DFT results

According to DFT-LDA, stishovite (SiO2) in P42/mnm (remark: doubtful: it includes the strain energy of another functional's geometry) has an energy relative to the Ima2 structure of -9.16 meV/atom.